Simulation summary

Compound  Space group  Functional  Heat of formation [eV per atom]
ordered Cs₀.₅Rb₀.₅LiZnS₂  C2  GGA-PBEsol  -1.1